Computed values

| formula | system | functional | remark | vacancy formation energy (relative to N2 at 0 K, uncorrected) [eV] |
|---|---|---|---|---|
| short-circuited TaN(111)/wz-Al0.67Sc0.33N(0001)/TaN(111) heterostructure with each electrode terminated by its Ta plane | 8 cation planes thick, ordered alloy with zigzag chains of the rarer cation, rock-salt TaN strained to fit the film, abrupt single-domain model, polarized from bottom to top, with one N vacancy in the outermost layer at the top interface, one per 55 Å², neutral cell | PBEsol with a finer k-mesh on r²SCAN+rVV10 geometries | not checked against measurements; the electrode is strained by up to 5.4%; an electrode reconstructed | 3.17 |